Simulation summary

formula & space group & system & method & remark & result \\
\hline
Rh$_{9}$Sc$_{2}$La & #12 & Co$_{Rh}$ defect (12-fold site), sublattice concentration 1/27 & WC & - & density of states within about 0.4 eV of the Fermi level 1.024 states/eV per atom; spin polarisation near the Fermi level -5.93 %; net spin moment of the cell 1.73 μB; largest spin moment on one atom 1.319 μB \\
PdPt$_{4}$Ru & #123 & - & PET-OMat-S (machine-learned potential) & without LO-TO splitting & highest zone-center phonon frequency 211 cm⁻¹ \\
Nb$_{6}$ON$_{5}$ & #139 & - & GGA-PBEsol & doubtful: the cell and its end members may not have kept one structure & energy of mixing from NbO and NbN in the Pm-3m structure -58.23 meV/atom \\
Ag$_{2}$Pd$_{3}$Sb & #10 & - & PET-OMAD-S (machine-learned potential) & - & volume 16.2 Å³ per atom \\
Hf$_{2}$Sc$_{2}$N$_{3}$(001) slab & #12 & thickness t = 10.8 Å & HSE & doubtful: it includes the strain energy of another functional's geometry & surface energy 1.74 J/m² \\
TaGdO$_{4}$ & #13 & C$_{O}$ defect (4-fold site), sublattice concentration 1/16 & GGA-PBEsol & - & net spin moment of the cell 28 μB; largest spin moment on one atom 6.868 μB \\
GdRhSi & Pnma & (110) surface, 7.3 Å film & r²SCAN & - & calculated band gap 0.00 eV \\
Sr2IrO3 & Immm & (100) surface, 5.5 Å film & GGA-PBEsol & - & surface energy 1.36 J/m² \\